Calculations on Pt5Sr in P6/mmm (+1.2% isotropic strain within the (10-10) plane) with TASK yield a density of states N(E) averaged over approximately E_F ± 0.2 eV of 0.552 states/eV per atom.
Calculations on Ga2Ag2CaSr in P-3m1 with r2SCAN meta-GGA yield an atomic volume of 24 Å³ per atom.
Calculations on V2HfS4Se2 in P-3m1 with DFT-LDA yield a density of states N(E) averaged over approximately E_F ± 0.2 eV of 0.529 states/eV per atom, a degree of spin polarisation around E_F of 7.15 % and a largest local spin magnetic moment μ_spin of 0.574 μ_B.
Calculations on Zn4YCd in P6/mmm with AM05 yield a formation energy from the elements of -0.3 eV per atom.
Calculations on RuHfK2O6 in Fm-3m with DFT (PBEsol) (remark: doubtful) yield a formation energy from the elements of -2.1 eV per atom.
With optB88-vdW, we obtain for HfSeTe in P3m1 (at 3 GPa) a density of states N(E) averaged over approximately E_F ± 0.2 eV of 0.187 states/eV per atom and a mean Fermi speed of 3.525 10⁵ m/s.
Calculations on MoW2Si6 in Fmmm with LDA (VWN) yield a density of states N(E) averaged over approximately E_F ± 0.2 eV of 0.080 states/eV per atom.
Calculations on VZrHf2N4 in P-6m2 with PET-MAD-S 1.6 (machine-learned potential) yield a lowest q = 0 optical phonon frequency ν_opt (minus sign if imaginary) of 89.18 1/cm.
Calculations on Hf6NiPt in Pm-3 with DFT-LDA yield a density of states N(E) averaged over approximately E_F ± 0.2 eV of 1.168 states/eV per atom.
Calculations on SnCaS2 in P4/nmm (relaxed from the Pmn2_1 phase) with vdW-DF3-opt2 yield a calculated lowest direct band-gap energy E_dir of 0.409 eV.
With OFR2, we obtain for C2GeSi9 in P3m1 an atomic volume of 17 Å³ per atom.
Calculations on SnGe3Si6 in R3m (+1.2% isotropic strain within the (0001) plane) with DFT-LDA yield an elastic strain energy of 3.345 meV/atom and a half-trace of the in-plane stress tensor (compression negative) of 2.040 GPa.